Calculated properties

Q: What does PBE0-D3(BJ)//ωB97X-D3(BJ) give for the gas-phase dissociation 1-C4F8 → C2F5 + C2F3 (parent molecule: octafluoro-1-butene) (remark: not checked against measurements)?
A: The ΔE_diss(0 K) is 4.36 eV.

Task: estimate the PBEsol (partly with r²SCAN force constants) + T-matrix and Boltzmann transport result for indium on the gallium site (In_Ga) in zinc blende gallium antimonide (F-43m) (charge q = 0, n_def = 1×10²⁰ cm⁻³) (remark: the same calculation in r2SCAN missed its lab check; the host's gap nearly or wholly closes in this functional).
Answer: mean inverse phonon lifetime at 0.5 THz from defect-induced force-constant changes alone 0.0084 ns⁻¹, mean inverse phonon lifetime at 1 THz from defect-induced force-constant changes alone 0.33 ns⁻¹, mean inverse phonon lifetime at 1.5 THz from defect-induced force-constant changes alone 16 ns⁻¹, mean inverse phonon lifetime at 2 THz from defect-induced force-constant changes alone 8.3 ns⁻¹ and mean inverse phonon lifetime at 3 THz from defect-induced force-constant changes alone 0.30 ns⁻¹

Task: estimate the vdW-DF2 result for H2Se adsorbate on the clean (110) surface of tungsten (coverage 0.88 per nm², reacted: split into Se (on W) and 2 × H (on W), 2 Se-H bonds opened) (remark: the same calculation in r2SCAN+rVV10 missed its lab check; other products may be lower).
Answer: adsorption energy of the reacted state relative to the gas-phase molecule (negative if exothermic) -4.00 eV

Task: estimate the r2SCAN result for the carbon–fluorine complex (C_Si–F_O) in quartz (silica) (P3_221) (charge +1, C1 symmetry, atom: the defect's F, with 1 Si as neighbours).
Answer: Einstein frequency along the stiffest axis (all other atoms fixed) 701 cm⁻¹, Einstein-oscillator wavenumber ν̃_E for one atom vibrating along its second-stiffest axis in an otherwise rigid lattice 244 cm⁻¹ and lowest principal Einstein frequency of the atom with the rest of the lattice held fixed 221 cm⁻¹

Q: What does RPBE on r²SCAN geometries give for Al migration by the vacancy mechanism in HfN (Fm-3m) (on Hf's site, paired with a vacancy of Hf) (remark: the same calculation in r2SCAN missed its lab check)?
A: The activation energy of diffusion at a fixed vacancy concentration is 3.68 eV.

Q: What does rev-vdW-DF2 give for the elementary step Al(CH3)3Cl* → Al(CH3)2Cl* + CH3* on Al-terminated γ-phase TiAl(110)?
A: The Al-C bond length in the transition state (breaking bond) is 2.23 Å, the imaginary frequency of the transition state (magnitude, rigid slab) is 49 cm⁻¹, the Bader charge on the adsorbate in the transition state (net) is -0.99 e and the ZPE(TS) − ZPE(reactant state) is 0.00 eV.

Task: estimate the ωB97M-V/SMD//B3LYP-D4 result for hydrolysis of the Ga–As bond in the GaAs cluster model Ga(OH)2(H2O)-AsH2 by H2O in aqueous solution (4 extra explicit H2O, pure water, hydrolysis reaction) (remark: this method missed its lab check; includes the metal's uptake of water; the metal may hold too few waters).
Answer: relative Gibbs energy of the pre-reactive complex (25 °C, separated reactants as zero) -4.8 kJ/mol, TS1 Gibbs energy minus the sum of the isolated reactant Gibbs energies (H transfer, T = 25 °C) 76.4 kJ/mol, Gibbs energy of the reaction intermediate referenced to the infinitely separated reactants (bond still intact, nothing newly coordinated to the metal except water, 25 °C) 34.1 kJ/mol and Gibbs free energy change from the separated reactants to the product complex at 25 °C 6.9 kJ/mol

Task: estimate the ωB97M-V//ωB97X-D3(BJ) result for gaseous BEt2Cl (name: chlorodiethylborane).
Answer: vertical ionization potential 10.31 eV and adiabatic ionization energy 9.67 eV

Q: What does PBEsol ΔSCF on r²SCAN geometries give for a hafnium vacancy defect (Vac_Hf) in HfZrO4 (HZO) (Pc) (polar orthorhombic phase, Hf and Zr in alternate (001) planes, charge -2, atom: Hf with 6 O at 2.01 to 2.22 Å, 3.9 Å from the defect) (remark: such values missed their lab check, which had only other elements; the frozen core may make Hf's shifts 10 to 20% too large)?
A: The Hf 4f core-level binding energy shift from the defect-free crystal is -0.14 eV.

Task: estimate the HSE06 result for an O vacancy near the interface of nitrided SiO2 on the polar faces of 4H-SiC (0.9 Å into the amorphous SiO2 from interface 1, the Si face, (0001), of 4H-SiC against nitrided SiO2) (remark: one site in one model; shallow levels aren't counted).
Answer: stable charge state at the VBM of 4H-SiC 2 e and lowest-formation-energy charge state at the 4H-SiC conduction band minimum 0.00 e

Task: estimate the r2SCAN result for Ca on In's site in InAl7N8 (Cm) (an ordered alloy).
Answer: number of unpaired electrons per defect of charge 0 1 and number of unpaired electrons per defect of charge -1 0.0

Q: What does r2SCAN give for Hf0.75Zr0.25O2 (T phase, P42/nmc symmetry) (zero pressure, one Hf24Zr8O64 SQS)?
A: The pseudocubic short-axis length is 5.066 Å, the intermediate pseudocubic lattice constant is 5.067 Å and the longest pseudocubic lattice parameter is 5.207 Å.

Q: What does scalar-relativistic r²SCAN give for the isolated neutral P–I diatomic system (lowest electronic state found, relative to the separated-atom limit) (remark: not checked against measurements)?
A: The E_int at R = 1.2 Å is 68.04 eV, the E_int at R = 1.3 Å is 46.07 eV, the E_int at R = 1.4 Å is 30.33 eV, the E_int at R = 1.5 Å is 19.21 eV, the E_int at R = 1.6 Å is 11.50 eV and the E_int at R = 1.8 Å is 2.744 eV.

Q: What does ωB97M-V//ωB97X-D3(BJ) give for the dissociation of GeHI2⁻ into GeHI and I⁻ in the gas phase (remark: not checked against measurements)?
A: The energy of dissociation at 0 K is 1.65 eV.

Q: What does r²SCAN+rVV10 give for an adsorbed gold cluster of 3 atoms on the clean W-terminated WC(0001) surface (unreacted with the surface) (remark: this method missed its lab check)?
A: The energy of the heaped or upright form less the flat-lying form is 0.93 eV.

Q: What does transition-state theory with Eckart tunneling on ωB97M-V//ωB97X-D3(BJ) give for the gas-phase reaction HfCp2Cl2 + Si(NH2)4 → Hf(NHSi(NH2)3)CpCl2 + CpH (second reactant: a molecular model of an amino group; surface modeled: silicon nitride) (remark: not checked against measurements; another of the model's groups binds in the highest saddle, which may lie too low)?
A: The high-pressure-limit log₁₀(reaction efficiency per collision) at 100 °C is -16.7, the high-pressure-limit log₁₀(reaction efficiency per collision) at 200 °C is -14.8, the high-pressure-limit log₁₀(reaction efficiency per collision) at 300 °C is -13.4 and the high-pressure-limit log₁₀(reaction efficiency per collision) at 400 °C is -12.5.

Q: What does ωB97M-V//ωB97X-D3(BJ) give for the gas-phase dissociation iPrOH⁺ → CH3CH(CH2)OH⁺ (rearranged) + H (parent molecule: isopropanol) (remark: not checked against measurements)?
A: The energy of dissociation at 0 K is 0.15 eV.

Q: What does scalar-relativistic ωB97M-V give for the isolated neutral Sc–Nb diatomic system (lowest electronic state found, relative to the separated-atom limit) (remark: not checked against measurements)?
A: The E_int at R = 1.2 Å is 46.15 eV, the E_int at R = 1.3 Å is 28.17 eV, the E_int at R = 1.4 Å is 16.49 eV, the E_int at R = 1.5 Å is 9.009 eV, the E_int at R = 1.6 Å is 4.386 eV and the E_int at R = 1.8 Å is 0.298 eV.

Q: What does CCSD(T)//ωB97X-D3(BJ) give for the removal of one iodine atom from an isolated SnI3 molecule to leave SnI2 (remark: not checked against measurements)?
A: The ΔE_diss(0 K) is 0.95 eV.

Q: What does HSE06 give for Cl occupying the oxygen site in amorphous 3:2:1 In-Ga-Zn oxide (O site originally coordinated by Ga (1.97 Å) and three In (2.12, 2.19 and 2.22 Å)) (remark: a learned potential made the glass; not checked against measurements; one site in one model)?
A: The energy of the oxygen vacancy filling reaction with half a molecule of Cl2 (defect charge 0 unfilled and +1 filled, Fermi level at the conduction band minimum, negative if favoured) is -1.60 eV and the energy of the oxygen vacancy filling reaction with half a molecule of Cl2 (defect charge +2 unfilled and +1 filled, Fermi level at the conduction band minimum, negative if favoured) is -1.45 eV.

Task: estimate the transition-state theory on optB88-vdW//r²SCAN+rVV10 result for the reaction thiophene → C4H3S* + H* (by C-H scission, on the surface's metal atoms) on clean TiN(100) surface (1.16 nm² slab cell, gas phase at 10 Pa) (remark: r2SCAN+rVV10 missed its lab check on sticking probabilities).
Answer: Arrhenius parameter E_a for the rate constant from the adsorbed state at 250 °C 1.61 eV, log10 k_fwd (k_fwd in s⁻¹, adsorbed reactant) at 250 °C -0.7, lg(k_rev/s⁻¹), T = 250 °C 5.6 and log10 of the reactive sticking probability at 250 °C -9.1

Q: What does DD-PBE0 on HSE06 geometries give for the fluorine–nitrogen complex (F_O–N_O) in monoclinic hafnium oxide (charge -1, spin 1/2, on the O site with 4 Hf at a mean 2.20 Å and the O site with 3 Hf at a mean 2.08 Å, about C1 symmetry, nucleus: O with 4 Hf at 2.12 to 2.29 Å, 2.13 Å from the atom with the most spin)?
A: The a_iso(¹⁷O) is -3.74 MHz, the ¹⁷O axial hyperfine parameter b with A∥ = a + 2b is -6.99 MHz, the ¹⁷O quadrupolar coupling constant C_Q is 0.36 MHz and the ∫(ρ↑ − ρ↓) dV over the atom's Voronoi cell is 0.089 electrons.

Q: What does PBEsol give for a cell of 16 MgO formula units in the NaCl structure with 1 Be substituting for Mg ((111) film at +1% biaxial strain, space group Cm, pseudocubic axes a ≤ b ≤ c) (remark: not checked against measurements)?
A: The cell parameter a is 4.220 Å, the lattice parameter b is 4.221 Å, the c-axis length is 4.221 Å, the volume per formula unit is 18.80 Å³ and the maximum lattice angle deviation from 90° is 0.7 °.

Task: estimate the HSE06 result for an O atom (bonded to 1 N at 1.34 Å, 1 Al at 1.94 Å and 1 In at 2.22 Å; bonded to the added N; 1.8 Å into the amorphous Al2O3 from the interface) at an O vacancy with added N (charge +2; spin moment 1 μB; 2.5 Å into the amorphous Al2O3 from the interface) in a stack of amorphous Al2O3 on amorphous InGaZnO4 (remark: one small model of the interface; includes a wider rearrangement of the stack; atoms move off their sites).
Answer: ground-state IAO charge of O -0.37 e